{"compound": "ordered In0.5Ga0.5N", "space_group": "P-4m2", "method": "PET-MAD-S 1.6 (machine-learned potential)", "lowest optical phonon at the zone centre (negative if imaginary) [cm⁻¹]": 151.5}
{"compound": "GaAlNSb", "space_group": "Pmm2", "method": "PET-MAD-S 1.6 (machine-learned potential)", "volume [Å³/atom]": 18.3}
{"compound": "YAgSn", "space_group": "P-62m", "method": "PET-OMAD-S (machine-learned potential)", "volume [Å³/atom]": 22.7}
{"compound": "Cr3Ge", "space_group": "Pm-3n", "method": "DFT-PBE", "volume [Å³/atom]": 12.0}
{"compound": "NbMoPt6", "space_group": "P-6m2", "method": "r2SCAN+rVV10", "density of states within about 0.2 eV of the Fermi level [states/eV per atom]": 0.546}
{"compound": "ordered GeS0.25Te0.75", "space_group": "Pm", "system": "+2% axial strain in the [001] direction", "method": "DFT-HSE06", "remark": "doubtful: the step to a band edge, which was taken from another method's bands, may not hold here", "theoretical smallest direct gap [eV]": 0.716}
{"compound": "Mg2CdZn2O5", "space_group": "R3m", "system": "+3% uniaxial strain along [0001], other dimensions held", "method": "DFT-r2SCAN", "hole mass (harmonic mean over directions) [m_e]": 0.897, "energy relative to the unstrained cell [meV/atom]": 8.119, "uniaxial stress, positive in tension [GPa]": 6.978}
{"compound": "GeSb2S4", "space_group": "R3m", "system": "+1.5% axial strain in the [11-20] direction", "method": "rev-vdW-DF2", "mean transverse strain [%]": -0.515}